Computed values

freestanding (110)-oriented cubic Fm-3m ZrO2 thin film with a thickness of 8 cation layers, 3 H2O adsorbed on each surface per 36 Å² cell by LDA on r2SCAN+rVV10 geometries (remark: not checked against measurements; the film left that phase as it relaxed, and what it became depends on the search; some molecules are loosely bound and turn easily; sensitive to the arrangement of H) -> magnitude of the difference between its faces' vacuum levels 0.00 eV
vacuum-separated HfO2 (010) slab containing 6 cation planes and constructed from the non-centrosymmetric orthorhombic structure (space group Pca2_1), top and bottom surfaces each with 3 adsorbed H2O per 26 Å² cell, polar direction c by LDA on r2SCAN+rVV10 geometries (remark: not checked against measurements; some molecules are loosely bound and turn easily; sensitive to the arrangement of H) -> magnitude of the difference between its faces' vacuum levels 0.04 eV
unsupported (100) nanosheet comprising 8 cationic layers of t-Hf0.5Zr0.5O2 (P42/nmc), hkl relative to a 3.6 Å × 3.6 Å × 5.2 Å cell, alternating Hf and Zr cation planes, each surface covered with 1 H2O per 37 Å² cell by PBEsol on r2SCAN+rVV10 geometries (remark: not checked against measurements; it may have no barrier to the lower form; sensitive to the arrangement of H; only metastable) -> magnitude of the difference between its faces' vacuum levels 0.98 eV